DFT results

r2SCAN+SOC gives Ba2Au5Ge3 [#115] a DOS near E_F (about ±0.4 eV) of 0.327 states/eV per atom.
BEEF-vdW gives a neutral vacant tin site (next to 6 Te) in Sn2AsTe [#164] (calculated in a cell of 36 atoms) a DOS near E_F (about ±0.4 eV) of 0.453 states/eV per atom.
r2SCAN+rVV10 predicts that neutral carbon at an interstitial site in YNi3AlB [#191] (calculated in a cell of 36 atoms) has a DOS near E_F (about ±0.4 eV) of 0.522 states/eV per atom.
MS-PBEl predicts that a neutral vacant gallium site (site 2 of 2) in ordered In0.5Ga0.5Sb [#21] (calculated in a cell of 36 atoms) has a DOS near E_F (about ±0.4 eV) of 0.433 states/eV per atom.
hybrid DFT (HSE06) gives a neutral vacant yttrium site (site 2 of 2) in Y6As5S [#12] (calculated in a cell of 36 atoms) a DOS near E_F (about ±0.4 eV) of 0.087 states/eV per atom.
r2SCAN+SOC predicts that neutral platinum on the magnesium site in Mg2Pt6B [#123] (calculated in a cell of 36 atoms) has a DOS near E_F (about ±0.4 eV) of 0.542 states/eV per atom.
r2SCAN+rVV10 predicts that silicon-site zinc (next to 6 Hf and 2 Si) in HfSi2 [#15] (1/20 substitution) has a DOS near E_F (about ±0.4 eV) of 0.195 states/eV per atom.
DFT (PBEsol) predicts that nitrogen-site selenium (site 3 of 4) in Hf5Zr2C3N4 [#8] (1/12 substitution) has a DOS near E_F (about ±0.4 eV) of 0.254 states/eV per atom.